We ran MACE-MPA-0 (machine-learned potential) on NiAs-type magnesium selenide (P6₃/mmc, #194) and found that its energy difference ΔE vs. the rock salt (B1) structure is 7.01 meV per atom. When zincblende lead sulphide is calculated with r²SCAN+SOC, the energy difference ΔE vs. the rock salt (B1) structure is 257.8 meV per atom.